First-principles data

MACE-MPA-0 (machine-learned potential) run on Os4GeSn3 (space group R3) finished: elastic constant C44 = 68.23 GPa, highest zone-centre vibration of the computed cell = 229.1 cm⁻¹, Poisson's ratio (Hill average) = 0.311, longitudinal speed of sound in a polycrystal = 4.339 km/s, transverse speed of sound in a polycrystal = 2.270 km/s, elastic Debye temperature = 295.2 K
r²SCAN run on W2MoGeSi5 (space group Cm), (010) surface, 9.1 Å film finished: mean distance to the nearest neighbour = 2.521 Å, distance between the film's outermost nuclei = 7.291 Å, shortest distance between two atoms = 2.488 Å
HSEsol run on GeN2OSi (space group P2_1, no. 4) finished: theoretical band gap = 5.39 eV
GGA-PBE run on nickel manganese selenide (Ni6MnSe8) (space group Fm-3m, no. 225), v_Se^0 (5-fold site), 30-site supercell, all Δμ = 0 relative to the elemental phases finished: formation energy = 1.36 eV
r²SCAN run on hafnium tin oxide (HfSnO4) (space group Cmmm, no. 65), (100) slab, 13.4 Å thick finished: surface energy = 1.18 J/m2
rev-vdW-DF2 run on NiP3Si2, thin (010)-oriented layer, ~11 Å thick, indexed on the ordered crystal's axes finished: density of states within about 0.2 eV of the Fermi level = 0.415 states/eV per atom
RPBE run on barium zirconium tin oxide (Ba2ZrSnO6) (space group I4/m, no. 87), Cu_i^0, supercell of 30 atoms (remark: doubtful) finished: net spin moment of the cell = 0.108 μB, largest spin moment on one atom = 0.022 μB
r²SCAN run on CdInAlO4 (space group Imma), P substituting for O (next to 1 Al, 1 Cd and 2 In), 1 in 16 finished: substitution energy = 6.64 eV